Calculated properties

At the DFT-r2SCAN level, RhCaO$_{6}$I in P312, #149 shows a lattice parameter a of 5.178 angstrom, a lattice parameter c of 5.003 angstrom, a density ρ of 5.231 g/cc and a nearest-neighbor distance averaged over all atoms of 1.973 angstrom.
At the DFT-HSE06 level, LaScCu2O2Te2 in P4mm shows a softest optical mode frequency at q = 0 (negative if unstable) of 36.93 1/cm.
At the HISS+SOC level, Al$_{8}$P$_{4}$As$_{3}$Sb in P3m1, #156 shows an average electron effective mass of 0.38 m_0.
At the DFT-HSE06 level, BaAuGe in P-6m2 shows a calculated band gap of 0.00 eV.
At the r²SCAN+D3(BJ)-ATM level, CuYCaS$_{3}$ in C2/m, #12 shows a ΔH$_{f}$ of -1.92 eV/atom.
According to r²SCAN+D3(BJ)+SOC, SrAg5 in F-43m has a density of states within about 0.2 eV of the Fermi energy of 0.476 states/eV per atom.
At the DFT-r2SCAN level, Sn$_{2}$ZnMo$_{3}$V$_{6}$ in Immm, #71 (remark: doubtful; without LO-TO splitting) shows a highest-frequency Γ mode without LO–TO splitting of 277 1/cm.
According to evGW0@r²SCAN, AlB$_{2}$N$_{3}$ in P3m1, #156 has a calculated min. direct gap of 6.245 eV.
At the PET-OMat-S (machine-learned potential) level, SnScZn$_{2}$ in P4/mmm, #123 (remark: without LO-TO splitting) shows a highest-frequency Γ mode without LO–TO splitting of 246 1/cm.
According to PET-OMAD-S (machine-learned potential), Ir2Hg5 in C2/m (on the lattice of Ir2Ag5) has a softest optical mode frequency at q = 0 (negative if unstable) of 67.44 1/cm.
At the PET-OMat-S (machine-learned potential) level, Mn$_{8}$B$_{3}$C in P422, #89 shows a Debye temperature from elastic wave velocities of 613.9 K.
According to DFT-PBEsol, BaPtIn3 in I4mm has a density of states within about 0.2 eV of the Fermi energy of 0.504 states/eV per atom.
According to DFT-r2SCAN, CuMgSr$_{2}$ in P4mm, #99 (in the Sr$_{2}$MgAg lattice) has a density of states within about 0.2 eV of the Fermi energy of 0.572 states/eV per atom, a directionally averaged bare plasma frequency of 3.921 eV, a basal-plane Drude plasma energy ħω_p of 3.784 eV, a bare c-axis plasma frequency ω$_{p}$,c of 4.182 eV, a bulk resistivity × MFP, directional mean of 20.13 10⁻¹⁶ Ω m² and a ρλ figure of merit for basal-plane transport of 21.98 10⁻¹⁶ Ω m².
According to DFT-HSE06, GaAl7Sb8 in P3m1 has a calculated min. direct gap of 1.228 eV.
According to WC, Pt$_{3}$Ru in Pm-3m, #221 has a calculated band gap of 0.00 eV.
At the DFT-r2SCAN level, HgLaScCd in F-43m shows a density ρ of 7.883 g/cc, a nearest-neighbor distance averaged over all atoms of 3.239 angstrom, a lattice parameter a of 7.481 angstrom and an average distance from the Hg site to its 8 nearest neighbors of 3.239 angstrom.
At the DFT-HSE06 level, CdCu$_{2}$GeS$_{2}$Se$_{2}$ in Fmm2, #42 (remark: without LO-TO splitting) shows a highest-frequency Γ mode without LO–TO splitting of 359 1/cm.
At the DFT-HSE06 level, ZnRh$_{2}$Sc$_{2}$ in Immm, #71 (remark: doubtful: it includes the strain energy of another functional's geometry) shows a ΔH$_{f}$ of -0.94 eV/atom.
According to DFT-r2SCAN, Si6GeCSn4 in C2 (-1.2% biaxial strain in the (001) plane) has a distance from Sn to its farthest first-shell neighbor of 2.612 angstrom and a perpendicular strain ε$_{⊥}$ along the (001) normal of 0.991 %.
According to AM05, Na$_{2}$CO$_{3}$ in P6$_{3}$/mcm, #193 has a calculated band gap of 4.21 eV.
According to DFT-HSE06, Ga$_{3}$InNSb$_{3}$ in Cm, #8 has a ΔH$_{f}$ of 0.20 eV/atom.
According to DFT-HSE06, TiBaP$_{2}$S$_{8}$ in P-3, #147 ((0001) biaxial strain, ε = +4.5%) has a calculated band gap of 1.55 eV.
At the ωB97X level, InMgLiO$_{3}$ in Imm2, #44 shows a calculated band gap of 9.12 eV.
According to DFT-PBEsol, ZnIrNb$_{2}$ in P4/mmm, #123 (remark: without LO-TO splitting) has a highest-frequency Γ mode without LO–TO splitting of 224 1/cm.
At the PBEsol+D3 level, PbFCl-type LaSF (remark: doubtful: it includes the strain energy of another functional's geometry) shows a ΔH$_{f}$ of -3.27 eV/atom.
At the DFT-r2SCAN level, Mg$_{2}$CaEuLa$_{2}$ in I4/mmm, #139 shows a density of states within about 0.4 eV of the Fermi energy of 1.591 states/eV per atom, a DOS spin polarization near E$_{F}$ of 39.03 % and a maximum local spin moment of 7.084 μ_B.
At the rVV10 level, MoTiSe$_{4}$ in P-6m2, #187 (remark: without LO-TO splitting) shows a highest-frequency Γ mode without LO–TO splitting of 312 1/cm.
According to DFT-PBEsol, Pt2Pd3Li in P4/mmm has a V/N of 14.1 A^3/atom.
According to DFT-PBEsol, Hg3SSe2 in I-4m2 has a softest optical mode frequency at q = 0 (negative if unstable) of 19.70 1/cm.
At the DFT-PBEsol level, Ba$_{4}$N$_{2}$FBr in R-3m, #166 shows a softest optical mode frequency at q = 0 (negative if unstable) of 22.20 1/cm.
At the MACE-MPA-0 (machine-learned potential) level, Pt$_{3}$Se$_{6}$S$_{2}$ in P1, #1 (remark: doubtful: the cell and its end members may not have kept one structure) shows a mixing enthalpy with respect to R-3 Pt$_{3}$Se$_{8}$ and R-3 Pt$_{3}$S$_{8}$ of 18.46 meV per atom.
At the DFT-PBEsol level, CaAs$_{2}$S$_{3}$O in Cm, #8 (remark: doubtful) shows an average ε$_{∞}$ of 7.323 and a polarization-averaged long-wavelength refractive index of 2.706.